DFT results

## BaSrRuNbO6 (space group R-3m), superlattice, 2/2 stacking
SevenNet-l3i5 (machine-learned potential) results
V/N: 14 Å3/atom

## CoNiIr4Si4 (space group P-3m1), superlattice, 1/1 stacking
OFR2 results
enthalpy of formation: -0.6 eV per atom

## L1₁-ordered PtCu
WC results
V/N: 14 Å3/atom

## Ti4Ag (space group I4/mmm)
EAM (force field) results
elastic stiffness coefficient c44: 51.08 GPa
highest Γ-point phonon frequency of the simulation cell: 270.4 cm⁻¹
ν_VRH: 0.353
longitudinal wave velocity of the polycrystalline aggregate: 5.037 km s⁻¹
transverse wave speed cT in a polycrystalline solid: 2.400 km s⁻¹
θD^el: 307.2 K